bare (100)-oriented germanium surface with asymmetric dimers in a primitive (2×2) pattern, surface Ge atom (bonded to 2 Ge, and to O of the adsorbate; 0.2 Å above the adsorbate-free surface's top heavy atom) beside reacted N2O (split into N2 (with no bond to the surface) and O (on Ge)), coverage 0.78 per nm² / r2SCAN+rVV10 (remark: other products may be lower) / r(Ge-Ge): 2.59 Å / bond length between surface Ge and adsorbate O: 1.85 Å